CsPtSb(10-12) surface [#194] / DFT (PBE) / specific surface energy 0.29 J/m²